According to PBEsol+DMFT, WRu$_{4}$Al$_{3}$ intermetallic (I4/mmm, No. 139) has a theoretical energy gap of 0.0 eV. According to PBEsol+SOC, the yttrium nickel manganese germanide Y$_{2}$Ni$_{3}$MnGe$_{4}$ (P$\bar{4}$m2, No. 115) has a theoretical energy gap of 0.0 eV. According to TM, Co$_{3}$In$_{2}$ intermetallic (P$\bar{3}$m1, No. 164) has a theoretical energy gap of 0.0 eV. According to DFT-r2SCAN, Cr$_{2}$Cu$_{5}$Ni intermetallic (I4/mmm, No. 139) has a theoretical energy gap of 0.0 eV. At the r2SCANh level, the indium telluride In$_{7}$Te$_{10}$ (R32, No. 155) (+1.5% equibiaxial strain in (0001)) shows a theoretical energy gap of 1.8 eV. At the r2SCAN+D3(BJ) level, Y$_{5}$NbZn$_{6}$ intermetallic (Immm, No. 71) shows a theoretical energy gap of 0.0 eV. According to HSE06+D3, C8H8Br4 (P21/c) has a theoretical energy gap of 4.6 eV. According to GW (G₀W₀@r2SCAN), ScSb$_{3}$Se$_{4}$Te$_{2}$ (Cm, No. 8) (uniaxial strain ∥ [010]: -3%) has a theoretical energy gap of 1.0 eV. According to DFT-HSE06, Rb$_{2}$Al$_{2}$BiAsH$_{2}$ (Pm, No. 6) has a theoretical energy gap of 1.9 eV. According to TASK, Ga$_{4}$Al$_{2}$AsSb$_{5}$ (C2, No. 5) (+0.5% equibiaxial strain in (001)) has a theoretical energy gap of 1.3 eV. At the DFT-HSE06 level, the calcium fluoride CaF$_{2}$ (Fm$\bar{3}$m, No. 225) (uniaxial strain ∥ [111]: -1%) shows a theoretical energy gap of 9.4 eV. Measurements on unstrained CaF2 (Fm-3m) find a band gap of 12.1 eV (bulk). According to DFT-HSE06, BaSrInVO$_{6}$ (F$\bar{4}$3m, No. 216) (in the unit cell of BaSrCoVO$_{6}$) has a theoretical energy gap of 3.5 eV. According to sX-LDA, Ag$_{2}$CdSiSe$_{2}$Te$_{2}$ (Fmm2, No. 42) has a theoretical energy gap of 0.6 eV. According to DFT-HSE06, Mg7Sn (P-6m2) has a theoretical energy gap of 0.0 eV. At the DFT-HSE06 level, Pd2Au3In2 (C2/m) shows a theoretical energy gap of 0.0 eV. According to GW (G₀W₀@r2SCAN), the beryllium cadmium sulfide BeCd$_{3}$S$_{4}$ (P$\bar{4}$3m, No. 215) has a theoretical energy gap of 2.9 eV.